Computed values

crystal  symmetry  theory  G [GPa]  E-modulus [GPa]
Mo5Ba4TlO20  I4_1/a  r²SCAN+U  21  56